compound; symmetry; theory; remark; result
AcCsSSe; R3m; MACE-MPA-0 (machine-learned potential); -; "isotropic shear modulus μ (Hill approximation) 7.89 GPa; aggregate Young's modulus Y (VRH) 21.42 GPa; C11 47.50 GPa; C12 19.77 GPa; C13 10.52 GPa; C33 49.79 GPa"
Ga3NPSb; Imm2; PET-MAD-S 1.6 (machine-learned potential); -; "isotropic shear modulus μ (Hill approximation) 35.22 GPa; aggregate Young's modulus Y (VRH) 92.72 GPa; Poisson's ratio from the Hill-averaged bulk and shear moduli 0.317; calculated Vickers hardness (empirical relation) 5.318 GPa; longitudinal wave speed cL in a polycrystal 4.929 km/s; polycrystalline transverse sound velocity 2.554 km/s"
PtSSe; Cm; r2SCAN+D3(BJ); -; "isotropic shear modulus μ (Hill approximation) 32.65 GPa; aggregate Young's modulus Y (VRH) 79.57 GPa; Poisson's ratio from the Hill-averaged bulk and shear moduli 0.219"
Ag5Au3Sn; Imm2; PET-OMAD-S (machine-learned potential); -; "isotropic shear modulus μ (Hill approximation) 27.71 GPa; aggregate Young's modulus Y (VRH) 77.06 GPa; highest Γ-point phonon frequency of the simulation cell 146.9 cm-1; enthalpy of mixing ΔH_mix from the I4/mmm end members Ag8Sn and Au8Sn -34.58 meV/atom; Poisson's ratio from the Hill-averaged bulk and shear moduli 0.391; longitudinal wave speed cL in a polycrystal 3.412 km/s"
Hf6Re2WPt3; Cmmm; PET-OMat-S (machine-learned potential); -; "isotropic shear modulus μ (Hill approximation) 75.24 GPa; aggregate Young's modulus Y (VRH) 198.6 GPa; highest Γ-point phonon frequency of the simulation cell 186.6 cm-1; enthalpy of mixing ΔH_mix from the P4/mmm end members Hf2RePt and Hf2WPt 2.418 meV/atom; Poisson's ratio from the Hill-averaged bulk and shear moduli 0.320; longitudinal wave speed cL in a polycrystal 4.087 km/s"
InYZn; P-62m; PET-OMAD-S (machine-learned potential); -; "isotropic shear modulus μ (Hill approximation) 36.31 GPa; aggregate Young's modulus Y (VRH) 92.51 GPa; C11 108.0 GPa; C12 40.45 GPa; C13 56.44 GPa; C33 91.25 GPa"
CdZnSe2; Pmn21; PET-MAD-S 1.6 (machine-learned potential); -; "isotropic shear modulus μ (Hill approximation) 21.06 GPa; aggregate Young's modulus Y (VRH) 55.85 GPa; Poisson's ratio from the Hill-averaged bulk and shear moduli 0.326; longitudinal wave speed cL in a polycrystal 3.868 km/s; polycrystalline transverse sound velocity 1.966 km/s; Debye temperature (elastic) 222.7 K"
aluminum vanadate; F-43m; PBEsol; -; "isotropic shear modulus μ (Hill approximation) 22.98 GPa; aggregate Young's modulus Y (VRH) 64.00 GPa; C11 118.2 GPa; C12 89.70 GPa"
ZrGeO4; I41/amd; rigid-ion Morse (force field); -; "isotropic shear modulus μ (Hill approximation) 73.38 GPa; aggregate Young's modulus Y (VRH) 199.3 GPa; C11 426.9 GPa; C12 164.8 GPa; C13 132.4 GPa; C33 394.2 GPa"
CrMo2W; F-43m; PBEsol; -; "isotropic shear modulus μ (Hill approximation) 143.5 GPa; aggregate Young's modulus Y (VRH) 369.4 GPa; C11 532.4 GPa; C12 167.6 GPa; C44 122.2 GPa; Poisson's ratio from the Hill-averaged bulk and shear moduli 0.287"
Cu2Sc2Sn; P4/mbm; PET-MAD-S 1.6 (machine-learned potential); -; "isotropic shear modulus μ (Hill approximation) 36.58 GPa; aggregate Young's modulus Y (VRH) 95.41 GPa; C11 145.2 GPa; C12 40.82 GPa; C13 72.57 GPa; C33 83.35 GPa"
Pb4Sn4Se2Te5S; C2/m; PET-OMAD-S (machine-learned potential); -; "isotropic shear modulus μ (Hill approximation) 23.66 GPa; aggregate Young's modulus Y (VRH) 60.98 GPa; highest Γ-point phonon frequency of the simulation cell 153.5 cm-1; Poisson's ratio from the Hill-averaged bulk and shear moduli 0.289; longitudinal wave speed cL in a polycrystal 3.292 km/s; polycrystalline transverse sound velocity 1.794 km/s"
Cs5F2H4K; C2/m; HSE06; -; "isotropic shear modulus μ (Hill approximation) 8.42 GPa; aggregate Young's modulus Y (VRH) 20.66 GPa; enthalpy of mixing ΔH_mix from the Immm end members K3H2F and Cs3H2F 11.57 meV/atom; Poisson's ratio from the Hill-averaged bulk and shear moduli 0.227; longitudinal wave speed cL in a polycrystal 2.604 km/s; polycrystalline transverse sound velocity 1.547 km/s"
Co2Cu3Ti3; P-62m; SevenNet-l3i5 (machine-learned potential); doubtful: it relaxed to a cell whose proportions differ from the given one's by over 8%; "isotropic shear modulus μ (Hill approximation) 49.43 GPa; aggregate Young's modulus Y (VRH) 133.3 GPa; C11 220.0 GPa; C12 119.8 GPa; C13 116.1 GPa; C33 178.8 GPa"
CoFeNi3Pt5; Cm; EAM (force field); -; "isotropic shear modulus μ (Hill approximation) 57.02 GPa; aggregate Young's modulus Y (VRH) 157.3 GPa; highest Γ-point phonon frequency of the simulation cell 243.8 cm-1; enthalpy of mixing ΔH_mix from the C2/m end members Co2Pt5Ni3 and Fe2Pt5Ni3 -0.701 meV/atom; Poisson's ratio from the Hill-averaged bulk and shear moduli 0.379; longitudinal wave speed cL in a polycrystal 4.206 km/s"
Sb2SSe2; C2/m; r2SCAN+D3(BJ); -; "isotropic shear modulus μ (Hill approximation) 22.33 GPa; aggregate Young's modulus Y (VRH) 55.39 GPa; Poisson's ratio from the Hill-averaged bulk and shear moduli 0.240"
Pd8Pt4Ti3Zr; I4/mmm; PBEsol; -; "isotropic shear modulus μ (Hill approximation) 108.2 GPa; aggregate Young's modulus Y (VRH) 279.5 GPa; highest Γ-point phonon frequency of the simulation cell 226.7 cm-1; enthalpy of mixing ΔH_mix from the P4/mmm end members ZrPtPd2 and TiPtPd2 4.091 meV/atom; Poisson's ratio from the Hill-averaged bulk and shear moduli 0.292; longitudinal wave speed cL in a polycrystal 5.316 km/s"
Ir6Mg5Ti; Immm; PET-OMAD-S (machine-learned potential); -; "isotropic shear modulus μ (Hill approximation) 82.32 GPa; aggregate Young's modulus Y (VRH) 211.5 GPa; Poisson's ratio from the Hill-averaged bulk and shear moduli 0.285; longitudinal wave speed cL in a polycrystal 4.663 km/s; polycrystalline transverse sound velocity 2.558 km/s; Debye temperature (elastic) 347.8 K"
Al2InP2Sb; I-4m2; PET-OMAD-S (machine-learned potential); -; "isotropic shear modulus μ (Hill approximation) 31.45 GPa; aggregate Young's modulus Y (VRH) 81.24 GPa; C11 113.6 GPa; C12 30.16 GPa; C13 51.23 GPa; C33 92.48 GPa"
Mg2PtSn; P4/mmm; MACE-MPA-0 (machine-learned potential); -; "isotropic shear modulus μ (Hill approximation) 19.29 GPa; aggregate Young's modulus Y (VRH) 52.30 GPa; C11 89.73 GPa; C12 43.83 GPa; C13 51.26 GPa; C33 72.00 GPa"
Cs2F6Pb; P-3m1; PBEsol; -; "isotropic shear modulus μ (Hill approximation) 10.06 GPa; aggregate Young's modulus Y (VRH) 26.14 GPa; C11 38.70 GPa; C12 16.73 GPa; C13 14.61 GPa"
Br6CaCsIn; P312; PET-OMat-S (machine-learned potential); -; "isotropic shear modulus μ (Hill approximation) 4.03 GPa; aggregate Young's modulus Y (VRH) 10.67 GPa; C11 20.97 GPa; C12 10.97 GPa; C13 7.16 GPa; C33 9.45 GPa"
Al6Co3PtRh2; Amm2; PET-OMat-S (machine-learned potential); -; "isotropic shear modulus μ (Hill approximation) 54.20 GPa; aggregate Young's modulus Y (VRH) 147.5 GPa; highest Γ-point phonon frequency of the simulation cell 383.9 cm-1; enthalpy of mixing ΔH_mix from the Cmmm end members PtCo5Al6 and PtRh5Al6 12.19 meV/atom; Poisson's ratio from the Hill-averaged bulk and shear moduli 0.360; longitudinal wave speed cL in a polycrystal 5.582 km/s"
Hf3OZr; Pm-3m; MACE-MPA-0 (machine-learned potential); -; "isotropic shear modulus μ (Hill approximation) 52.79 GPa; aggregate Young's modulus Y (VRH) 138.7 GPa; C11 156.4 GPa; C12 107.3 GPa; C44 87.61 GPa; Poisson's ratio from the Hill-averaged bulk and shear moduli 0.313"
CMoS; Cmc21; PET-OMat-S (machine-learned potential); -; "isotropic shear modulus μ (Hill approximation) 133.6 GPa; aggregate Young's modulus Y (VRH) 332.6 GPa; Poisson's ratio from the Hill-averaged bulk and shear moduli 0.245; longitudinal wave speed cL in a polycrystal 7.774 km/s; polycrystalline transverse sound velocity 4.518 km/s; Debye temperature (elastic) 654.7 K"
Pb2SSn2Te3; P4/mmm; SevenNet-0 (machine-learned potential); -; "isotropic shear modulus μ (Hill approximation) 22.19 GPa; aggregate Young's modulus Y (VRH) 57.37 GPa; C11 103.1 GPa; C12 16.21 GPa; C13 17.44 GPa; C33 106.5 GPa"
Ag2InY3; P4/mmm; SevenNet-l3i5 (machine-learned potential); -; "isotropic shear modulus μ (Hill approximation) 19.56 GPa; aggregate Young's modulus Y (VRH) 53.13 GPa; C11 79.90 GPa; C12 51.50 GPa; C13 55.71 GPa; C33 75.53 GPa"
Al2V5; C2/m; PET-OMat-S (machine-learned potential); -; "isotropic shear modulus μ (Hill approximation) 65.26 GPa; aggregate Young's modulus Y (VRH) 171.5 GPa; Poisson's ratio from the Hill-averaged bulk and shear moduli 0.314; longitudinal wave speed cL in a polycrystal 6.801 km/s; polycrystalline transverse sound velocity 3.541 km/s; Debye temperature (elastic) 488.7 K"
RbTlIn2Cl4; P2/m; optB88-vdW; -; "isotropic shear modulus μ (Hill approximation) 7.21 GPa; aggregate Young's modulus Y (VRH) 19.41 GPa; Poisson's ratio from the Hill-averaged bulk and shear moduli 0.347; longitudinal wave speed cL in a polycrystal 2.751 km/s; polycrystalline transverse sound velocity 1.331 km/s; Debye temperature (elastic) 137.8 K"
GaIn5Sr2Zn2; Amm2; PET-OMat-S (machine-learned potential); -; "isotropic shear modulus μ (Hill approximation) 20.90 GPa; aggregate Young's modulus Y (VRH) 53.33 GPa; highest Γ-point phonon frequency of the simulation cell 204.9 cm-1; enthalpy of mixing ΔH_mix from the I4mm end members SrZnIn3 and SrZnGa3 -1.496 meV/atom; Poisson's ratio from the Hill-averaged bulk and shear moduli 0.276; longitudinal wave speed cL in a polycrystal 3.328 km/s"
Bi2Cu2O2SSe; P4mm; rVV10; -; "isotropic shear modulus μ (Hill approximation) 29.34 GPa; aggregate Young's modulus Y (VRH) 78.07 GPa; C11 136.8 GPa; C12 56.75 GPa; C13 55.94 GPa"
mu-Ni6Ta7; -; EAM (force field); -; "isotropic shear modulus μ (Hill approximation) 40.76 GPa; aggregate Young's modulus Y (VRH) 112.1 GPa; C11 233.2 GPa; C12 123.3 GPa; C13 96.77 GPa; C33 245.3 GPa"